r2SCAN+rVV10 run on a single Ti adatom on Au(111) under 1.5% of biaxial tension finished: nearest-neighbour distance to Au at the saddle point for the most facile hop = 2.53 Å, height above the topmost atom of the clean surface at the saddle point of the lowest-barrier hop = 1.74 Å, Bader partial charge at the lowest-barrier hop's transition state = 1.26 e, abs(ms) of the adatom from Hirshfeld partitioning, saddle point of the lowest-barrier hop = 1.74 μB